Computed values

[r²SCAN] triclinic silver palladium fluoride (AgPdF₆) (No. 2), at 300 K: lattice thermal conductivity (κ_l) along [100] = 2.1 W/(m·K), κ_ph ∥ b = 2.3 W/(m·K), κ_L along c = 2.7 W/(m·K)